Computed values

| Crystal | Space group | Case | Theory | Remark | Result |
|---|---|---|---|---|---|
| cubic Cu3Ge | Pm-3m, No. 221 | (111) slab, 14.8 Å thin film | r²SCAN | - | mean nearest-neighbor separation 2.574 Å; slab thickness between the outermost nuclei 13.00 Å; shortest interatomic distance 2.549 Å |
| cubic LiCu2Si | Fm-3m, No. 225 | (110) slab, 8.0 Å thin film | r²SCAN | - | mean nearest-neighbor separation 2.430 Å; slab thickness between the outermost nuclei 7.016 Å; shortest interatomic distance 2.390 Å |
| tetragonal PtAgCu2 | P4/mmm, No. 123 | (110) slab, 3.9 Å thin film | r²SCAN | - | mean nearest-neighbor separation 2.560 Å; slab thickness between the outermost nuclei 2.067 Å; shortest interatomic distance 2.516 Å |
| tetragonal PtAg3Zn4 | P4/mmm, No. 123 | (110) slab, 4.1 Å thin film | r²SCAN | - | mean nearest-neighbor separation 2.637 Å; slab thickness between the outermost nuclei 2.474 Å; shortest interatomic distance 2.545 Å |
| CaPd4In2 | P42/mnm | (100) surface, 7.8 Å film | r²SCAN | - | mean nearest-neighbor separation 2.659 Å; slab thickness between the outermost nuclei 6.896 Å; shortest interatomic distance 2.591 Å |
| Mg3La3PdIn2 | - | (10-10) film, thickness: approx. 13 Å, indexing: ordered cell, substitution: Al for outermost In | PBEsol | - | mean nearest-neighbor separation 2.955 Å; vertical height h between the lowest and highest atoms 11.46 Å; substituent–host NN distance in the slab 2.907 Å |
| tetragonal ZrPdAg | I4mm, No. 107 | (100) slab, 8.7 Å thin film | r²SCAN | - | mean nearest-neighbor separation 2.742 Å; slab thickness between the outermost nuclei 7.292 Å; shortest interatomic distance 2.666 Å |
| FrRhF6 | R-3 | (11-20) surface, 4.0 Å film | r²SCAN | - | mean nearest-neighbor separation 2.025 Å; slab thickness between the outermost nuclei 2.979 Å; shortest interatomic distance 1.852 Å |
| cubic FrAt | Pm-3m, No. 221 | (110) slab, 16.5 Å thin film | HSE06 | - | mean nearest-neighbor separation 4.119 Å; slab thickness between the outermost nuclei 13.56 Å; shortest interatomic distance 4.086 Å |
| rhombohedral BaCu4P2 | R-3m, No. 166 | (10-11) slab, 6.9 Å thin film | r²SCAN | - | mean nearest-neighbor separation 2.473 Å; slab thickness between the outermost nuclei 6.102 Å; shortest interatomic distance 2.273 Å |
| Mg2HfZn3 | - | (101) film, ~12 Å slab cut parallel to {310} of the cubic parent structure, with In occupying the outermost Mg sites | PBEsol | - | mean nearest-neighbor separation 2.792 Å; vertical height h between the lowest and highest atoms 11.37 Å; substituent–host NN distance in the slab 2.884 Å |
| Sc2Te3 | Fddd | (100) surface, 8.1 Å film | HSE06 | - | mean nearest-neighbor separation 2.773 Å; slab thickness between the outermost nuclei 7.082 Å; shortest interatomic distance 2.683 Å |
| SrRhBi | P21/m | (010) surface, 9.0 Å film | r²SCAN | - | mean nearest-neighbor separation 2.747 Å; slab thickness between the outermost nuclei 7.401 Å; shortest interatomic distance 2.608 Å |
| tetragonal Zr2TiGa2 | P4/mbm, No. 127 | (101) slab, 9.9 Å thin film | PBEsol | - | mean nearest-neighbor separation 2.653 Å; slab thickness between the outermost nuclei 8.796 Å; shortest interatomic distance 2.511 Å |
| TiNbVSn | F-43m | (110) surface, 6.8 Å film | r²SCAN | doubtful | mean nearest-neighbor separation 2.768 Å; slab thickness between the outermost nuclei 4.846 Å; shortest interatomic distance 2.734 Å |
| orthorhombic Ta4TiC5 | Immm, No. 71 | (010) slab, 6.6 Å thin film | r²SCAN | - | mean nearest-neighbor separation 2.153 Å; slab thickness between the outermost nuclei 4.613 Å; shortest interatomic distance 2.071 Å |
| tetragonal MnFeAl2 | I-4m2, No. 119 | (100) slab, 3.6 Å thin film | PBEsol | - | mean nearest-neighbor separation 2.374 Å; slab thickness between the outermost nuclei 2.870 Å; shortest interatomic distance 2.294 Å |
| orthorhombic MgVO3 | Cmcm, No. 63 | (110) slab, 18.6 Å thin film | HSE06 | - | mean nearest-neighbor separation 1.795 Å; slab thickness between the outermost nuclei 17.30 Å; shortest interatomic distance 1.631 Å |
| NaCl-type SrS | - | (110) slab, 8.4 Å thin film | HSE06 | - | mean nearest-neighbor separation 2.881 Å; slab thickness between the outermost nuclei 6.307 Å; shortest interatomic distance 2.865 Å |
| tetragonal Ti3Pd4 | I4/mmm, No. 139 | (101) slab, 9.6 Å thin film | r²SCAN | - | mean nearest-neighbor separation 2.574 Å; slab thickness between the outermost nuclei 8.907 Å; shortest interatomic distance 2.495 Å |
| TlSe-type TlInTe2 | - | (101) slab, 5.4 Å thin film | PBEsol | - | mean nearest-neighbor separation 2.898 Å; slab thickness between the outermost nuclei 3.409 Å; shortest interatomic distance 2.788 Å |
| monoclinic KICl2 | C2/c, No. 15 | (001) slab, 17.3 Å thin film | HSE06 | - | mean nearest-neighbor separation 2.697 Å; slab thickness between the outermost nuclei 15.03 Å; shortest interatomic distance 2.519 Å |
| triclinic Y3CuO6 | P-1, No. 2 | (110) slab, 11.5 Å thin film | HSE06 | - | mean nearest-neighbor separation 2.017 Å; slab thickness between the outermost nuclei 10.49 Å; shortest interatomic distance 1.824 Å |
| monoclinic Mo3Al8 | C2/m, No. 12 | (100) slab, 4.5 Å thin film | r²SCAN | - | mean nearest-neighbor separation 2.604 Å; slab thickness between the outermost nuclei 3.739 Å; shortest interatomic distance 2.344 Å |
| trigonal InAl3As3Sb | P3m1, No. 156 | (11-20) slab, 6.2 Å thin film | HSE06 | - | mean nearest-neighbor separation 2.487 Å; slab thickness between the outermost nuclei 4.874 Å; shortest interatomic distance 2.407 Å |
| orthorhombic Ba2HgSbBi | Cmc21, No. 36 | (100) slab, 7.4 Å thin film | r²SCAN | - | mean nearest-neighbor separation 3.107 Å; slab thickness between the outermost nuclei 6.624 Å; shortest interatomic distance 2.732 Å |
| orthorhombic ordered GeS0.5Se0.5 | Pmc21, No. 26 | sheet, number of layers: 2 | rev-vdW-DF2 | - | mean nearest-neighbor separation 2.480 Å; vertical height h between the lowest and highest atoms 7.999 Å; average interlayer spacing 5.372 Å |
| D03 Ta3W | - | (110) slab, 6.9 Å thin film | r²SCAN | - | mean nearest-neighbor separation 2.768 Å; slab thickness between the outermost nuclei 4.641 Å; shortest interatomic distance 2.731 Å |
| tetragonal Ca5AuZn4 | P4/mmm, No. 123 | (110) slab, 10.2 Å thin film | r²SCAN | - | mean nearest-neighbor separation 3.003 Å; slab thickness between the outermost nuclei 8.100 Å; shortest interatomic distance 2.962 Å |
| tetragonal ScAuAg | I4mm, No. 107 | (110) slab, 9.9 Å thin film | r²SCAN | - | mean nearest-neighbor separation 2.841 Å; slab thickness between the outermost nuclei 7.541 Å; shortest interatomic distance 2.801 Å |
| cubic Fr2TlAlF6 | Fm-3m, No. 225 | (110) slab, 12.9 Å thin film | HSE06 | - | mean nearest-neighbor separation 2.140 Å; slab thickness between the outermost nuclei 11.67 Å; shortest interatomic distance 1.772 Å |
| trigonal Rb2YScS4 | P-3m1, No. 164 | (11-20) slab, 7.8 Å thin film | HSE06 | - | mean nearest-neighbor separation 2.713 Å; slab thickness between the outermost nuclei 6.941 Å; shortest interatomic distance 2.427 Å |